Calculated properties

- Ga2TeSe (space group P3m1), +1.6% biaxial strain in the (0001) plane: PBE+D3(BJ) lattice strain perpendicular to the (0001) planes -1.218 %
- LuOCl (space group No. 129): PBE (remark: doubtful) c-axis length 8.280 Å